With PET-OMat-S (machine-learned potential), we obtain for ordered ZrHf2Se0.5S0.5 (Amm2) a transverse elastic wave velocity in the polycrystal of 2.016 km/s and a θD^el of 249.0 K.
Calculations on the (11-20) surface of ZrAgAl (P63/mmc) (4.5 Å film) with r2SCAN+rVV10 (remark: doubtful: it includes the strain energy of another functional's geometry) yield a specific surface energy of 1.64 J m⁻².
With DFT-r2SCAN, we obtain for substitutional Ta on the Np site (Ta_Np) (next to 4 O and 2 S) in Np4SO3 (Pm-3m) (Ta doping level: 6.25%) (remark: doubtful) a DOS near EF (about ±0.4 eV) of 0.779 states/eV per atom and a near-EF spin polarization of 41.54 %.
Calculations on a (11-20)-oriented surface of YCaSeS (R3m) (7.9-Å-thick slab) with DFT-HSE06 yield a DOS near EF (about ±0.2 eV) of 0.462 states/eV per atom.
With SCAN+rVV10, we obtain for a neutral P vacancy (site 1 of 3) in In5GaP6 (C2) (36-atom cell) (remark: doubtful: the moment doesn't fit the electron count, so bands are partly filled on this k-mesh) a cell spin magnetic moment of 0.500 Bohr magnetons and a highest spin magnetic moment among all atomic sites of 0.042 Bohr magnetons.
Calculations on a (110)-oriented surface of Al4PtIr3 (P4/mmm) (8.2-Å-thick slab) with HISS yield a WF of 5.09 eV.
Calculations on a (001)-oriented surface of Cu2NiLa (P-1) (18.0-Å-thick slab) with DFT-r2SCAN yield a DOS near EF (about ±0.2 eV) of 0.567 states/eV per atom.
Calculations on the (100) surface of TbRh2Ge2 (I4/mmm) (8.2 Å film) with DFT-HSE06 (remark: doubtful: it includes the strain energy of another functional's geometry) yield a specific surface energy of 0.72 J m⁻².
Calculations on AuAgCu4Y6 (I4/mmm) with DFT-PBEsol yield a bulk elastic modulus of 81 GPa.
With DFT-HSE06, we obtain for substitutional Sb on the Sn site (Sb_Sn) in SnCoMg2 (P6_3/mmc) (on 1 of 8 sublattice sites) a DOS near EF (about ±0.4 eV) of 0.357 states/eV per atom.
With TM, we obtain for Nb5Fe4Si4 (I4/m) a DOS near EF (about ±0.4 eV) of 0.676 states/eV per atom.
Calculations on substitutional Ta on the Mg site (Ta_Mg) in ilmenite-type MgSiO3 (on 1 of 8 sublattice sites) with mBEEF yield a cell spin magnetic moment of 3 Bohr magnetons and a highest spin magnetic moment among all atomic sites of 2.009 Bohr magnetons.
With PBEsol+DMFT, we obtain for substitutional Cr on the Sn site (Cr_Sn) in chalcopyrite SnZnP2 (I-42d) (on 1 of 8 sublattice sites) a maximum long-time d-shell magnetic moment in the paramagnetic phase of 2.552 Bohr magnetons and a largest unscreened (instantaneous) d-shell local moment of 2.954 Bohr magnetons.
With DFT-HSE06, we obtain for a (010)-oriented surface of ordered AlAs0.5Sb0.5 (R-3m) (3.8-Å-thick slab) (remark: doubtful) a conduction band minimum below the vacuum level of 4.54 eV.
With MACE-MPA-0 (machine-learned potential), we obtain for GaCuZr (Pnma) a bulk elastic modulus of 112 GPa.
Calculations on a (101)-oriented surface of Al4Ta2Zr (I4/mmm) (8.4-Å-thick slab) with DFT (LDA) (remark: doubtful: it includes the strain energy of another functional's geometry) yield a specific surface energy of 2.16 J m⁻².
With r2SCAN+D3(BJ), we obtain for S substituting for Te (site 5 of 5) in HfTi4Te10 (P-3m1) (1 in 30) a cell length a of 3.812 Å, a length of lattice vector c of 32.77 Å, an average of the 3 shortest interatomic distances from the doping site of 2.418 Å and a relative change in mean atomic volume of -0.799 %.
With r2SCAN+rVV10, we obtain for a (001)-oriented surface of orthorhombic CsO4I (Pnma) (14.4-Å-thick slab) an ionization potential (IP) of 7.59 eV.
With rev-vdW-DF2, we obtain for neutral Ga on the In site (Ga_In) (site 2 of 2) in ordered In0.375Ga0.125Al0.5N (P-4) (vs. pure elements, 32 atoms/cell) (remark: doubtful: it includes the strain energy of another functional's geometry) an E_form of -1.09 eV.
Calculations on Cd2HgTe3 (Cc) with DFT-HSE06 yield a cell length a of 8.039 Å, a b of 13.93 Å, a length of lattice vector c of 8.041 Å, a mass density of 6.327 g/cm³, a mean NN distance of 2.841 Å and a conventional unit cell angle β of 109.5 degrees.
Calculations on Co5Mo3 (Cmmm) with DFT-r2SCAN yield a DOS near EF (about ±0.4 eV) of 0.967 states/eV per atom, a G_Hill of 123.2 GPa, a Hill-averaged Young's modulus of 322.2 GPa, a VRH Poisson's ratio of 0.307, an aggregate compressional wave velocity VP of 6.633 km/s and a transverse elastic wave velocity in the polycrystal of 3.497 km/s.
Calculations on a (100)-oriented surface of BiSO (I4/mmm) (3.9-Å-thick slab) with SOGGA (remark: doubtful: it includes the strain energy of another functional's geometry) yield a specific surface energy of 0.43 J m⁻².
Calculations on AuPdCs2O4 (Amm2) with DFT-PBEsol yield a lowest zone-center optical phonon frequency (negative if imaginary) of 46.75 1/cm.
With DFT-r2SCAN, we obtain for substitutional vanadium on the Zr site in Ruddlesden-Popper ZrBa2O4 (on 1 of 5 sublattice sites) a cell spin magnetic moment of 1 Bohr magnetons and a highest spin magnetic moment among all atomic sites of 0.837 Bohr magnetons.
With HISS+SOC, we obtain for a (100)-oriented surface of SnCs2Cl3Br (I4mm) (5.5-Å-thick slab) a conduction band minimum below the vacuum level of 1.66 eV.
Calculations on a neutral Cu-on-Al antisite (site 5 of 6) in Pt3CuAl6 (P3m1) (40-atom cell) with HISS yield a DOS near EF (about ±0.4 eV) of 0.156 states/eV per atom.
Calculations on a (010)-oriented surface of Al6RhIr5 (Cmmm) (12.7-Å-thick slab) with DFT-r2SCAN yield a DOS near EF (about ±0.2 eV) of 0.287 states/eV per atom.
Calculations on a neutral Lu-on-Al antisite in LuAlSi (Cmcm) (36-atom cell) with DFT-HSE06 yield a DOS near EF (about ±0.4 eV) of 0.269 states/eV per atom.
Calculations on a (11-20)-oriented surface of ordered Mg0.5Cd0.5S0.75Te0.25 (R3m) (4.2-Å-thick slab) with r2SCAN+rVV10 yield an ionization potential (IP) of 6.22 eV.
With DFT-r2SCAN, we obtain for a neutral vacancy on the W sublattice (V_W) (next to 9 Al and 3 Cu) in Al8CuAgW2 (P312) (36-atom simulation cell) a mean outward relaxation of the nearest neighbours around the defect of 0.038 Å and a greatest distance moved by any host atom of 0.154 Å.
With v2-sregTM, we obtain for a (10-10)-oriented surface of Pd2IrLa3Mg3 (P-62m) (13.0-Å-thick slab) a DOS near EF (about ±0.2 eV) of 0.772 states/eV per atom.
Calculations on Zn2Zr3La2 (R3m) with MACE-MPA-0 (machine-learned potential) yield a lowest zone-center optical phonon frequency (negative if imaginary) of 46.11 1/cm.